Simulation summary

compound	space group	case	method	remark	result
Na3Mg2BiO6	C2/m	-	HSE	-	lowest optical phonon at the zone centre (negative if imaginary) 150.5 cm⁻¹
Hf2TiTe6	R-3, No. 148	-	r2SCAN+rVV10	without LO-TO splitting	highest zone-center phonon frequency 218 cm-1
MgZnTh2N4	Pmm2, No. 25	-	GGA-PBEsol	-	longitudinal speed of sound in a polycrystal 4.650 km/s; transverse speed of sound in a polycrystal 2.501 km/s; elastic Debye temperature 334.4 K
BaNbBiO6	P312, No. 149	-	PET-MAD-S 1.6+D3(BJ) (machine-learned potential)	without LO-TO splitting	highest zone-center phonon frequency 691 cm-1
Ga2Al3As3Sb2	Imm2, No. 44	+3% biaxial strain in the (001) plane	HSE	-	lattice constant a 4.279 Å; lattice constant b 4.282 Å; lattice constant c 28.53 Å; density 4.375 g/cm³; mean distance to the nearest neighbour 2.560 Å; shortest distance from As to its first shell of neighbours 2.513 Å
CoPdCu2In	P3m1, No. 156	-	SCAN	not the ground state	net magnetic moment 0.37 μB/atom
Hf2MoCu	Fm-3m	-	r²SCAN	-	volume 17.3 Å³/atom
Mo4ZnC2P	P-6m2, No. 187	-	GGA-PBEsol	-	density of states within about 0.2 eV of the Fermi level 0.465 states/eV per atom; shear modulus (Hill average) 110.7 GPa; Young's modulus (Hill average) 282.8 GPa; elastic constant C11 346.3 GPa; elastic constant C12 89.67 GPa; elastic constant C13 181.0 GPa
Ga3Al2As3P2	Cm, No. 8	+1.5% shear strain between [001] and [010]	AM05	-	calculated band gap 1.30 eV
Re7Os	P-6m2	-	r²SCAN	-	longitudinal speed of sound in a polycrystal 5.593 km/s; transverse speed of sound in a polycrystal 3.041 km/s; elastic Debye temperature 413.2 K
Ag2BiGaTe4	I-4, No. 82	-	r²SCAN	without LO-TO splitting	highest zone-center phonon frequency 186 cm-1
RbLi2Sb	Fm-3m, No. 225	-	HSE12	-	calculated band gap 1.90 eV